Task: estimate the r2SCAN+D3(BJ) result for MgGa2GeO6 (space group R3) (on the lattice of MgGa2SnO6).
Answer: calculated minimum direct energy gap 3.372 eV

Q: What does PBEsol+U give for rhombohedral bismuth ferrite (space group R3c)?
A: The calculated minimum direct energy gap is 2.587 eV.

Q: What does WC give for Mg2SSe (space group R-3m)?
A: The calculated minimum direct energy gap is 2.676 eV.

Q: What does r2SCAN0 give for K4Na2AsSb (space group P-6m2)?
A: The calculated minimum direct energy gap is 1.630 eV.

Task: estimate the M06-2X result for sodium hydride (space group R3m).
Answer: calculated minimum direct energy gap 6.586 eV

Q: What does BLYP give for LiNbO3-type zinc metastannate (space group R3c) (+3% (11-20) biaxial strain)?
A: The calculated minimum direct energy gap is 0.578 eV.
When unstrained ZnSnO3 (R3c) is measured, the band gap is 3.4 eV.

Task: estimate the r2SCAN+rVV10 result for Cd2GeS4 (space group I-42m).
Answer: calculated minimum direct energy gap 2.643 eV

Task: estimate the DD-r2SCANH result for lithium hexafluorostannate (space group P-31m).
Answer: calculated minimum direct energy gap 11.62 eV

Task: estimate the PBEsol0 result for MgZrN2 (space group R-3m) (-3% biaxial strain in the (0001) plane).
Answer: calculated minimum direct energy gap 3.483 eV

Task: estimate the DSH result for Tl3SO4F (space group P-43m) (in the unit cell of Cs3SO4F).
Answer: calculated minimum direct energy gap 5.662 eV

Task: estimate the DFT-r2SCAN result for RbBrF2 (space group R-3m).
Answer: calculated minimum direct energy gap 3.469 eV

Task: estimate the DD-RSH-CAM result for Ba2MgB2O6 (space group R-3m).
Answer: calculated minimum direct energy gap 8.367 eV